Computed values

According to LAK on r²SCAN geometries, InGaZnO$_{4}$:Sn (R3m, 11.1% substitution on the Ga site, [Sn] = 1.4×10²¹ cm⁻³) (host crystal with unmixed Ga and Zn layers at its undoped r2SCAN lattice constants, regularly spaced neutral dopants, without spin-orbit effects) (remark: not checked against measurements) has a ratio of free-electron concentration to dopant concentration of 1.
According to r²SCAN+rVV10, a neutral O atom on N's site in clean GaN(10-10) (ε$_{∥}$ = +3.0%) (in-plane supercell area 1.40 nm²) has a Bader charge of the O atom (in the top atomic layer) of -1.33 e, a Bader charge of the O atom (in the second atomic layer) of -1.33 e, a Bader charge of the O atom (in the third atomic layer) of -1.34 e and a Bader charge of the O atom (in the sixth atomic layer) of -1.34 e.
At the ωB97X-D3(BJ) level, the bimolecular gas-phase insertion step SiCl$_{2}$ + SiBr$_{4}$ → SiBr$_{3}$SiBrCl$_{2}$ shows a Si–Br distance in the product (broken bond) of 3.65 Å, a MBO(Si···Br) for the cleaved bond in the product of 0.03, a Si-Si distance (new bond in the product) of 2.30 Å, a Si-Si Mayer bond order (new bond in the product) of 0.91, a r(Si–Br) for the bond formed in the product of 2.19 Å and a Mayer's bond order for the new silicon-bromine bond in the reaction product of 1.23.
According to PBEsol on rescaled r²SCAN geometries, a freestanding (111) thin film (t = 0.78 nm) of RuAl in Pm-3m, #221 (ordered array of 6.5 nitrogen adatoms per nm² on the upper face of 9 atomic layers ending in aluminum on both sides) has a density of states at the Fermi energy per conductor atom of 0.524 states/(eV atom).
At the PBEsol level, N on O's site in a stack of amorphous ZrO$_{2}$ between TiN(001) electrodes (2.1 Å from the terminating plane of the electrode at interface 1, local bonding 1 Ti + 3 Zr, density per area 8.6×10¹³ cm⁻²) (remark: one site in one model; includes another atom's leaving its site; includes a wider rearrangement of the stack; not checked against measurements) shows a defect formation energy for electrons exchanged with the electrode Fermi level, with respect to N$_{2}$ and O$_{2}$ molecules of 1.69 eV.
At the r²SCAN+rVV10 level, t-Hf$_{0.5}$Zr$_{0.5}$O$_{2}$:Ca (P42/nmc) with 3.12% Ca on the cation sublattice and 1.56% charge-compensating V_O on the O sublattice (0% biaxial strain relative to the polar phase's (001) plane, lowest-energy orientation for this phase, one Zr$_{16}$Hf$_{15}$CaO$_{63}$ SQS cell) (remark: not checked against measurements) shows a mean electronic dielectric constant of 4.86.
According to HSE06-D3(BJ)//r²SCAN+rVV10, an inhibitor layer of aniline (bound by aniline + OH* → C6H6N* + H2O) on a-InGaZnO$_{4}$ (6.9 OH/nm²) (in-plane cell area 1.16 nm²) (remark: r2SCAN+rVV10 missed its lab check on layers' densities and losses; one patch of a glass that a learned potential made; sensitive to the site; the slab has a lower form) has an areal density at saturation (limit: no sites left, or further molecules bound more than 0.7 eV less strongly than the first) of 4.3 molecules per nm².
According to DD-r²SCAN, the point defect Ti$_{i}$ in 4H-SiC in P6$_{3}$mc, #186 (total magnetization (μB): 2 for q = +2, 3 for q = +1) (remark: from an extrapolated curve; such barriers missed their lab check, and real ones can be far lower) has a classical thermal barrier for electron capture from the 1D configuration-coordinate model, starting charge state +2 of 1.28 eV.